First-principles data

compound	symmetry	case	method	remark	result
hexagonal magnesium selenide (MgSe)	P63mc	-	GGA-PBE	-	volume per atom 26.9 A^3/atom
orthorhombic lutetium yttrium aluminum oxide (LuYAl2O6)	Imm2	-	GGA-PBE	without LO-TO splitting	highest Γ-point phonon frequency 732 cm-1
Sb2STe2	-	two-dimensional crystal, biaxial in-plane strain ε = +2.25%	GGA-PBEsol	-	lowest Γ-point phonon frequency excluding acoustic modes (imaginary reported as negative) 44.68 cm-1
hexagonal ZnAg3 intermetallic	P63/mmc	-	LDA	-	volume per atom 15.2 A^3/atom